DFT results

Formula, Space group, Method, Result
Ti2B, Fm-3m, DFT-r2SCAN, density 4.36 g/cm³; energy above competing phases 254 meV/atom; cohesive energy 5.53 eV/atom; states at Fermi level 0.57 per eV per atom
Li2Ba2Mg2Al2GeSiN8, C2, DFT-r2SCAN, density 4.41 g/cm³; energy above competing phases 31 meV/atom; cohesive energy 4.66 eV/atom
KTi5Se8, C2/m, DFT-r2SCAN, density 4.92 g/cm³; energy above competing phases -6 meV/atom; cohesive energy 4.59 eV/atom; states at Fermi level 0.42 per eV per atom
ZnMo3F20, P-1, r2SCAN+U+rVV10, density 3.83 g/cm³; energy above competing phases 52 meV/atom